Q: What does transition-state theory on r²SCAN+rVV10 give for the reaction Se-Se + H2 → Se-H + H-Se of one molecule with one Se-Se bond in amorphous As2Se3 (at one 2.36 Å bond picked as typical, with the attacked Se bonded to 1 Se and 1 As, and the leaving Se to 1 Se and 1 As at an angle of 108° to the bond) (remark: not checked against measurements; a learned potential made the glass; other bonds change too; no tunnelling or back reaction)?
A: The base-10 logarithm of the ZPE-inclusive rate prefactor in s⁻¹ at 25 °C is 12.5, the log10(k/s⁻¹) at 400 °C, with the molecule already next to the bond is 5.1, the reaction rate per bond at 400 °C in equilibrium with a gas reservoir at 1 bar (log10 of the value in s⁻¹) is -5.0, the base-10 logarithm of the ZPE-inclusive rate prefactor in s⁻¹ at 400 °C is 12.2, the log10(k/s⁻¹) at 900 °C, with the molecule already next to the bond is 7.9 and the reaction rate per bond at 900 °C in equilibrium with a gas reservoir at 1 bar (log10 of the value in s⁻¹) is 0.0.